| compound | case | functional | remark | result |
|---|---|---|---|---|
| amorphous Ga-Zn oxide (Ga:Zn = 5:1) | O atom (bonded to 1 Ga and 2 Zn; 3.92 Å from the defect) at an O vacancy (charge +2; the missing O was bonded to 2 Ga and 1 Zn; nearest metals Ga at 2.0 Å, Ga at 2.1 Å, Zn at 2.5 Å, Ga at 3.6 Å and Zn at 3.7 Å) | r2SCAN meta-GGA | such values missed their lab check; a learned potential made the glass | NQCC C_Q for ¹⁷O 4.63 MHz; EFG asymmetry parameter η 0.74 |
| HCl adsorbed on Ni-terminated δ-Ni2Si(100) (axes b < a < c) precovered with 3.8 SiCl per nm² | 1.05 nm² cell | optB88-vdW//rev-vdW-DF2 | the same calculation in rev-vdW-DF2 missed its lab check on clean surfaces | adsorption energy (negative values indicate binding) -0.73 eV |